Calculated properties

Compound  Symmetry  System  Functional  Remark  Formation enthalpy [eV/atom]
GaAl2N3  Cm  Cm-type order, 39% pairs of dissimilar atoms  revPBE+D3  doubtful: it includes the strain energy of another functional's geometry  -1.0
TaTiIr2  P4/mmm  -  DFT (r2SCAN)  doubtful: it includes the strain energy of another functional's geometry  -0.8
PbSc2ZrO6  R32  -  DFT (LDA)  doubtful: it includes the strain energy of another functional's geometry  -3.3
TaSi4C3Ge2  P3m1  -  DFT (LDA)  doubtful: it includes the strain energy of another functional's geometry  0.1
HfSi3O8  R3m  -  DFT (r2SCAN)  doubtful: it includes the strain energy of another functional's geometry  -3.1
LaVO2S  P4/mmm  -  WC  not the ground state; doubtful: it includes the strain energy of another functional's geometry  -2.4
YNi2Ge2  I4/mmm  -  PET-OMat-S (machine-learned potential)  -  -0.7
WPI  P-6m2  -  MACE-MPA-0 (machine-learned potential)  doubtful: it includes the strain energy of another functional's geometry  0.3
Mg6SeTe5  Cmmm  -  PET-MAD-S 1.6 (machine-learned potential)  -  -1.1
TaNb2C3  Cm  -  SevenNet-0 (machine-learned potential)  -  -0.5
CsCrTa2O7  Pmc21  -  PBE+U  -  -2.9
YFeNb2O8  P2/c  -  PBE+U  -  -3.0